Simulation summary

[DD-PBE0 on HSE06 geometries] 4H-SiC [P6_3mc, No. 186], substitutional rhodium on the silicon site (RhSi), 4H polytype, charge -2, spin 3/2, on the hexagonal site of Si, about C3v symmetry, nucleus: Si with 4 C at 1.83 to 1.90 Å, 3.08 Å from the atom with the most spin, mean of 3 alike (remark: the isotropic part lacks core polarization): isotropic HFCC of ²⁹Si = -3.55 MHz, ²⁹Si dipolar hyperfine coupling T (A∥ = a_iso + 2T) = 0.18 MHz
[DD-PBE0 on HSE06 geometries] Si, rhodium interstitial defect (Rh_i), charge +1, spin 1, about Td symmetry, nucleus: Si with 4 Si at 2.35 Å, 5.93 Å from the atom with the most spin, mean of 12 alike (remark: the isotropic part lacks core polarization): isotropic HFCC of ²⁹Si = -0.95 MHz, ²⁹Si dipolar hyperfine coupling T (A∥ = a_iso + 2T) = -0.43 MHz